According to r²SCAN, C5Ca4Ni3 (C2/m, no. 12) has a mean atomic volume of 15.5 Å³ per atom.
At the r2SCAN+rVV10 level, a random solid solution of Cu2ZnSi0.333Ge0.667Te4 (I-42m, no. 121) shows an average first-neighbour Si–Te interatomic distance of 2.56 Å and an average first-neighbour Ge–Te interatomic distance of 2.63 Å.